Computed values

loss of one Cl atom from adsorbed SiClI to the Ni/Si-terminated NiSi(111) surface, leaving SiI* and Cl*; harmonic transition-state theory on optB88-vdW//rev-vdW-DF2 (remark: the same calculation in rev-vdW-DF2 missed its lab check on barriers; no saddle, as the path falls straight to the products; further bonds break past the saddle); log10 of the backward rate constant in s⁻¹ (300 °C, per site at unit coverages): 3.8
CH2NH2(a) → CH2(a) + NH2(a) at the Si-terminated WSi2(112) surface, tetragonal polymorph; harmonic transition-state theory on RPBE//rev-vdW-DF2 (remark: the surface itself rearranges); log10 of the backward rate constant in s⁻¹ (300 °C, per site at unit coverages): -4.6
reaction Si2H6* → SiH3SiH2* + H* on Si-terminated CoSi2(111) precovered with 6.3 CH2CHCH2 per nm², 1.12 nm² of surface per periodic cell; harmonic transition-state theory on RPBE//rev-vdW-DF2 (remark: the surface itself rearranges; the layer rearranges into a higher form than its reference, and a lower one may exist; the search may have missed a lower arrangement of the layer; the barrier may be too low, as DFT didn't follow the whole path; a lower path may have been missed); log10 of the backward rate constant in s⁻¹ (300 °C, per site at unit coverages): 4.4
bond-breaking step MoO2Cl* → MoOCl* + O* on oxygen-precovered molybdenum (110), 8.0 O nm⁻², 1.12 nm² of surface per periodic cell; harmonic transition-state theory on r²SCAN+rVV10//rev-vdW-DF2 (remark: the same calculation in rev-vdW-DF2 missed its lab check on clean surfaces' barriers; the barrier may be too high, as the path starts above the reactants' lowest state; the saddle has no imaginary mode on a rigid slab; the layer rearranges into a higher form than its reference, and a lower one may exist); log10 of the backward rate constant in s⁻¹ (300 °C, per site at unit coverages): 6.7
the reaction H2* + O* → OH* + H* on Ru(0001) precovered with 11.8 O per nm², 1.02 nm² cell; harmonic transition-state theory on r²SCAN+rVV10//rev-vdW-DF2 (remark: the same calculation in rev-vdW-DF2 missed its lab check on clean surfaces' barriers); log10 of the backward rate constant in s⁻¹ (300 °C, per site at unit coverages): 0.9
decomposition of adsorbed Mo(NH2)I3 to adsorbed MoI3 and NH2 over the Mo/N-terminated (001) surface of β-Mo2N; harmonic transition-state theory on rev-vdW-DF2 (remark: this method missed its lab check on barriers; the program warned about an electronic state; further bonds break past the saddle); log10 of the backward rate constant in s⁻¹ (300 °C, per site at unit coverages): 9.3
the reaction SiClI3* → SiI3* + Cl* on Si-terminated TaSi2(10-12); harmonic transition-state theory on RPBE//rev-vdW-DF2 (remark: the path may rise further; only an estimate, as no saddle converged; further bonds break past the saddle); log10 of the backward rate constant in s⁻¹ (300 °C, per site at unit coverages): 0.6; log10 of the reaction probability per collision from the gas (300 °C): -11.6
reaction Cu(P(CH3)3)* → Cu* + P(CH3)3* on Al-terminated θ-CuAl2(001); harmonic transition-state theory on r²SCAN+rVV10//rev-vdW-DF2 (remark: the same calculation in rev-vdW-DF2 missed its lab check on barriers; the surface itself rearranges); log10 of the backward rate constant in s⁻¹ (300 °C, per site at unit coverages): 8.7